Computed values

Compound & System & Method & O Bader charge q (ground state) [e] & Bader charge difference Δq of O (defective minus pristine crystal) [e] \\
\hline
baddeleyite-type hafnium oxide & Ru atom occupying a Hf lattice site, charge -2, atom: O with 3 Hf at 2.11 to 2.20 Å and 1 Ru at 2.34 Å, 2.3 Å from the defect & DFT-r2SCAN & -1.30 & 0.05 \\